crystal & symmetry & system & experiment & method & remark & formation enthalpy [eV/atom] \\
\hline
monoclinic InGaNb2O8 & P2, No. 3 & - & - & r2SCAN meta-GGA & - & -2.57 \\
rhombohedral Pt4As7N & R3, No. 146 & - & - & DFT (PBEsol) & - & -0.30 \\
SrSc2O4 & Cmcm & - & - & DFT (PBEsol) & - & -3.41 \\
triclinic Li4Ta7Nb5O32 & P1, No. 1 & - & - & vdW-DF-cx & - & -3.01 \\
monoclinic NaCuP6O16 & C2/m, No. 12 & - & - & r2SCAN meta-GGA & - & -2.09 \\
rhombohedral Ca3N2 & R-3c, No. 167 & - & Ca3N2 (Ia-3): formation enthalpy -103.2 kcal/mol, or -0.895 eV/atom & SCAN & doubtful: it includes the strain energy of another functional's geometry & -0.96 \\
monoclinic Sc8Se3S3 & C2/m, No. 12 & - & - & r2SCAN meta-GGA & - & -1.65 \\
ZrTiTeSe2S & P2/m & - & - & r2SCAN+D3(BJ) & - & -1.36 \\
trigonal Al2B6N5P3 & P3m1, No. 156 & - & - & PET-OMAD-S (machine-learned potential) & - & -0.59 \\
orthorhombic Cu2SnGeO6 & Pmm2, No. 25 & - & - & rev-vdW-DF2 & - & -1.19 \\
tetragonal Nb7Ru & I4/mmm, No. 139 & - & - & PET-OMat-S (machine-learned potential) & - & -0.11 \\
orthorhombic Cr2Te2BrI & Pmm2, No. 25 & - & - & r2SCAN+rVV10 & doubtful: it includes the strain energy of another functional's geometry & -0.73 \\
monoclinic Ba2NbN3 & C2/c, No. 15 & - & - & r2SCAN meta-GGA & - & -1.26 \\
tetragonal Ba2TiSe4 & I4/mmm, No. 139 & - & - & r2SCAN+SOC & doubtful: it includes the strain energy of another functional's geometry & -1.91 \\
tetragonal MgSc5Ir4 & P4/mmm, No. 123 & - & - & DFT (PBEsol) & - & -0.83 \\
RhIn6 & P4/mmm & - & - & DFT (PBEsol) & - & -0.10 \\
tetragonal Zn3SnSe4 & I-42m, No. 121 & - & - & DFT-LDA & - & -0.45 \\
orthorhombic Ti3B4 & Immm, No. 71 & - & - & MS-B86bl & doubtful: it includes the strain energy of another functional's geometry & -0.95 \\
tetragonal PtAu4Cu5 & P4/mmm, No. 123 & - & - & PET-MAD-S 1.6 (machine-learned potential) & - & -0.07 \\
CdAt2 & R-3m & sheet, 1 layer & - & LAK & doubtful: it includes the strain energy of another functional's geometry & -0.80 \\
monoclinic AgCuIn2Te3S & Cm, No. 8 & - & - & N12 & - & -0.24 \\
orthorhombic HfSiC2 & Pmc2_1, No. 26 & - & - & HSE06 hybrid DFT & - & -0.22 \\
trigonal YAgS2 & P3m1, No. 156 & - & - & HSE06 hybrid DFT & - & -1.56 \\
AuBe5-type HfNi5 & - & - & - & r2SCAN meta-GGA & - & -0.32 \\
monoclinic Fe3CuSb4Te4 & Pm, No. 6 & - & - & DFT (PBEsol) & not the ground state & 0.25 \\
MgCdAgInS4 & Cm & - & - & PET-MAD-S 1.6 (machine-learned potential) & - & -0.90 \\
orthorhombic Cs3K2RbS6 & Imm2, No. 44 & - & - & MACE-MPA-0 (machine-learned potential) & doubtful: it relaxed to a cell whose proportions differ from the given one's by over 8% & -0.93 \\
Mg3CuZn2CdSi2 & Amm2 & - & - & PET-MAD-S 1.6 (machine-learned potential) & - & -0.05 \\
tetragonal TaRu2Ge & I4/mmm, No. 139 & - & - & BEEF-vdW & doubtful: it includes the strain energy of another functional's geometry & -0.34 \\
hexagonal Hf3PtAl3Ge2 & P-62m, No. 189 & - & - & HSE06 hybrid DFT & doubtful: it includes the strain energy of another functional's geometry & -0.72 \\
Hf2NbGe & P4/mmm & - & - & vdW-DF3-opt2 & doubtful: it includes the strain energy of another functional's geometry & -0.36 \\
triclinic Ag4B4TeSSe6 & P1, No. 1 & - & - & r2SCAN meta-GGA & - & -0.12 \\